First-principles data

## chalcopyrite ZnGeAs2 (space group I-42d), neutral As-on-Ge antisite, 32-atom cell, from the pure elements
DFT-PBEsol results
formation energy: 0.99 eV

## ordered ZnS0.5Te0.5 (space group P3m1), neutral vacant Te site (site 3 of 3), 36-atom simulation cell, with respect to the elemental phases
WC results
remark: doubtful: it includes the strain energy of another functional's geometry
formation energy: 1.96 eV

## CuBiSeO (space group P4/nmm), neutral vacant Bi site, 32-atom simulation cell, with respect to the elemental phases
DFT-r2SCAN results
formation energy: 1.08 eV

## ScGaAl2O6 (space group Cm), neutral Al vacancy (site 2 of 2), 30-atom cell, from the pure elements
revPBE results
remark: doubtful: it includes the strain energy of another functional's geometry
formation energy: 11.66 eV